Compound, Space group, Functional, Remark, Sc3InN4–Sc3AlN4 mixing energy (R-3m endmembers as reference) [meV per atom]
Sc9Al2InN12, C2/m, HSE03, doubtful: it includes the strain energy of another functional's geometry, 11.80